* a Si vacancy near the interface of SiO2 on Si(001) (model 3), 0.5 Å into the Si from interface 1, at a site bonded to 4 Si: r2SCAN (remark: one site in one model; shallow levels aren't counted; includes a wider rearrangement of the stack) thermodynamically stable charge state across the entire band gap of Si 0.00 e